Calculated properties

formula; symmetry; theory; result
tetragonal Y2MgIr3Ge4; #115; DFT (r2SCAN); "ε″ (interband, 3 eV) 9.6; ε″ (interband, 5 eV) 8.4"
orthorhombic SrIrIn4; #51; DFT (r2SCAN); "ε″ (interband, 0.5 eV) 27; ε″ (interband, 0.75 eV) 13; ε″ (interband, 1 eV) 19; ε″ (interband, 1.25 eV) 21; ε″ (interband, 1.5 eV) 32; ε″ (interband, 2 eV) 33"
orthorhombic Sc3Ni3Zn8; #71; DFT (r2SCAN); "ε″ (interband, 3 eV) 9.4; ε″ (interband, 5 eV) 7.7"
tetragonal TaPt8; #139; DFT (r2SCAN); "ε″ (interband, 0.5 eV) 87; ε″ (interband, 0.75 eV) 57; ε″ (interband, 1 eV) 47; ε″ (interband, 1.25 eV) 35; ε″ (interband, 1.5 eV) 38; ε″ (interband, 2 eV) 25"
V4GaAl4; I4/mmm; DFT (r2SCAN); "ε″ (interband, 0.5 eV) 28; ε″ (interband, 0.75 eV) 26; ε″ (interband, 1 eV) 25; ε″ (interband, 1.25 eV) 22; ε″ (interband, 1.5 eV) 26; ε″ (interband, 2 eV) 25"
orthorhombic Sr3Mg3Zn8; #71; DFT (r2SCAN); "ε″ (interband, 0.5 eV) 87; ε″ (interband, 0.75 eV) 59; ε″ (interband, 1 eV) 47; ε″ (interband, 1.25 eV) 45; ε″ (interband, 1.5 eV) 29; ε″ (interband, 2 eV) 15"
La8P3Te4Se; R-3m; r2SCAN+rVV10; "ε″ (interband, 3 eV) 5.1; ε″ (interband, 5 eV) 8.8"
orthorhombic Y2ScRu2; #71; DFT (r2SCAN); "ε″ (interband, 3 eV) 17; ε″ (interband, 5 eV) 6.5"